Computed values

Compound	Space group	Functional	Effective plasma frequency ωp from the DMFT optical spectral weight below 0.5 eV [eV]
Ti5ON4	Immm	r2SCAN+DMFT at 600 K with no U on the anions, paramagnetic, from the conductivity under 0.5 eV	7.04